Computed values

With rev-vdW-DF2, we obtain for an antiparallel bilayer of WS2 on MoS2 in AbA CbC stacking (sites lettered from the bottom, anions in capitals, strained to a common lattice) (remark: not checked against measurements) a calculated band gap of 1.2 eV.
Calculations on Sr-doped rock-salt MgO (4 Sr replacing Mg in 16 formula units) (P1, one SQS, σij = 0) with HSE06 on r2SCAN+rVV10 geometries (remark: not checked against measurements) yield a calculated band gap of 4.9 eV.
Calculations on α-PbO2-type TiO2 with 2 Nd for Ti and 1 O vacancy in 8 formula units (lowest arrangement found, stress-free, space group P1) with HSE06 on r2SCAN+rVV10 geometries (remark: not checked against measurements; the α-PbO2-type cell is probably only metastable; the α-PbO2-type cell is partly reconstructed; the α-PbO2-type cell's phonons weren't tested; 4f levels left out) yield a calculated band gap of 4.6 eV.
With HSE06, we obtain for P21/c ZrO2 with 18.8% of the cations replaced by Sn (fully relaxed, single Zr26Sn6O64 SQS) (remark: not checked against measurements) a calculated band gap (counting any defect levels) of 5.1 eV.
With r2SCAN+rVV10, we obtain for w-AlN with a 180° domain wall on (31-40) (IDB* structure, kink-kink separation 3.5 cells, kink-mediated wall motion using the existing kinks, ε_biax = -1% (⊥ polar axis)) (remark: not checked against measurements; small changes of the gap are unreliable) a calculated band gap (of a single domain, on the supercell's k-mesh) of 5.1 eV, a calculated band gap (with the walls, on the supercell's k-mesh) of 5.0 eV, a VBM shift relative to a single domain of 0.11 eV and a conduction band minimum relative to that of a single domain of -0.03 eV.
With LDA, we obtain for TiO2 (anatase, 8 f.u.) with Al on 2 of the Ti sites and 2 Li in interstitial positions (space group P-4m2, lowest-energy configuration sampled, fully relaxed at zero pressure) (remark: not checked against measurements) a calculated band gap of 1.9 eV.
With HSE06 on r2SCAN+rVV10 geometries, we obtain for wurtzite Al0.75Sc0.25N with La on 12.5% of the cation sites (stress-free, one quasi-random Al30Sc12La6N48 cell, lowest unconstrained path found for polarization reversal in 48 formula units) a calculated band gap (at the transition state) of 3.6 eV.
Calculations on Ti:HfO2 in the antipolar Pbca phase, 3.12 cation% Ti (fully relaxed, single Hf31TiO64 SQS) with LDA (remark: not checked against measurements) yield a calculated band gap (counting any defect levels) of 3.1 eV.
With HSE06 on r2SCAN+rVV10 geometries, we obtain for polar orthorhombic ZrO2 (space group 29) with a cation-site Te fraction of 3.12% (zero stress, single Zr31TeO64 SQS cell, homogeneous polarization switching with polar and spacer layers interchanged) (remark: the band's highest image may be no saddle; another path to the same state is lower) a calculated band gap (at the transition state) of 4.2 eV.
With LDA, we obtain for Be-doped zincblende AlN (6.25% cation substitution) with charge-compensating vacancies on 2.08% of the N sites (fully relaxed, single Al45Be3N47 SQS) (remark: the same calculation in HSE06 missed its lab check) a calculated band gap (counting any defect levels) of 1.7 eV.
With HSE06 on r2SCAN+rVV10 geometries, we obtain for polar orthorhombic HfO2 doped with 6.25% Y (cation-site basis) with both compensating (1.56%) and uncompensated (1.56%) vacancies on the O sites (zero stress, single Hf30Y2O62 SQS cell, homogeneous polarization switching with polar and spacer layers interchanged) a calculated band gap (at the transition state) of 2.2 eV.
With r2SCAN+rVV10, we obtain for polar orthorhombic (Pca21) Hf0.5Zr0.5O2 with Gd on 6.25% of the cation sites, Ge on 3.12% of the cation sites and compensating vacancies on 1.56% of the O sites (stress-free, one quasi-random Zr15Hf14Gd2GeO63 cell) (remark: not checked against measurements; 4f levels left out) a calculated band gap (counting any defect levels) of 4.1 eV.
Calculations on AlN, layered hexagonal, buckling suppressed by constraint, Er dopant on 8.33% of cation sites (fully relaxed, single Al44Er4N48 SQS) with LDA (remark: the same calculation in HSE06 missed its lab check; 4f levels left out) yield a calculated band gap (counting any defect levels) of 3.0 eV.
With HSE06 on r2SCAN+rVV10 geometries, we obtain for perovskite CaTiO3 with 1 Mg_Ti and 2 Ta_Ti substitutions in 8 formula units (lowest in energy of the arrangements tried, cell shape and volume relaxed, space group P1) (remark: not checked against measurements) a calculated band gap of 3.9 eV.
Calculations on tetragonal (P42/nmc) HfO2:La with La at a cation-site fraction of 12.5% and compensating V_O at an O-site fraction of 3.12% (in-plane lattice fixed to the polar phase's (111) plane at +2% biaxial strain, most stable orientation of this phase, one Hf28La4O62 special quasirandom structure) with PBEsol (remark: not checked against measurements; the tetragonal cell is distorted, and is tetragonal only on average) yield a calculated band gap (counting any defect levels) of 4.1 eV.
With r2SCAN+rVV10, we obtain for AlN, layered hexagonal, buckling suppressed by constraint, Gd dopant on 33.3% of cation sites (pinned to the wurtzite polymorph's (0001) surface mesh, biaxial in-plane strain of -1%, cation disorder from a single Al32Gd16N48 SQS) (remark: the same calculation in HSE06 missed its lab check; 4f levels left out) a calculated band gap (counting any defect levels) of 2.1 eV.
With HSE06 on r2SCAN+rVV10 geometries, we obtain for wurtzite AlN co-doped with Mg (33.3% of cation sites) and Ta (16.7% of cation sites) (0 GPa, one Al24Mg16Ta8N48 quasirandom supercell, spatially uniform +P to −P switching through P6_3/mmc) a calculated band gap (at the transition state) of 2.6 eV.
Calculations on wurtzite AlN with Gd on 8.33% of the cation sites ((0001) film at -3% biaxial strain, one quasi-random Al44Gd4N48 cell) with HSE06 on r2SCAN+rVV10 geometries (remark: this method missed its lab check; 4f levels left out) yield a calculated band gap (counting any defect levels) of 5.0 eV.
With HSE06 on r2SCAN+rVV10 geometries, we obtain for ML CuInP2S6 (CuInP2S6 prototype) (Pup state at a biaxial strain of -2%, relaxed from a polar geometry) (remark: not checked against measurements) a calculated band gap of 3.0 eV.
With HSE06 on r2SCAN+rVV10 geometries, we obtain for polar orthorhombic (Pca21) HfO2 with Sr on 3.12% of the cation sites and compensating vacancies on 1.56% of the O sites ((001) film, -1% biaxial strain, one Hf31SrO63 SQS) (remark: not checked against measurements) a calculated band gap (counting any defect levels) of 5.3 eV.
With HSE06 on r2SCAN+rVV10 geometries, we obtain for polar orthorhombic (Pca2_1) Hf0.5Zr0.5O2, Al on 6.25% of cation sites, Ga on 6.25% of cation sites, compensating O vacancies on 3.12% of O sites (cell relaxed to zero stress, single Hf14Zr14Al2Ga2O62 SQS, lowest-energy polarization inversion path found with no imposed uniformity, 32 f.u.) (remark: the polar phase is strongly distorted) a calculated band gap (at the transition state) of 5.2 eV.
With r2SCAN, we obtain for Al-doped m-HfO2 (P21/c), 6.25 cat% Al, with 1.56% compensating O vacancies (in-plane lattice fixed to the polar phase's (111) plane at +2% biaxial strain, most stable orientation of this phase, one Hf30Al2O63 special quasirandom structure) (remark: not checked against measurements) a calculated band gap (counting any defect levels) of 4.5 eV.
Calculations on AlN, layered hexagonal, buckling suppressed by constraint, Sc dopant on 16.7% of cation sites (pinned to the wurtzite polymorph's (0001) surface mesh, biaxial in-plane strain of -2%, cation disorder from a single Al40Sc8N48 SQS) with r2SCAN (remark: the same calculation in HSE06 missed its lab check) yield a calculated band gap (counting any defect levels) of 2.5 eV.
Calculations on polar orthorhombic (Pca21) ZrO2 with Ga on 6.25% of the cation sites and compensating vacancies on 1.56% of the O sites ((001) film, -2% biaxial strain, one Zr30Ga2O63 SQS) with r2SCAN+rVV10 (remark: not checked against measurements) yield a calculated band gap (counting any defect levels) of 4.1 eV.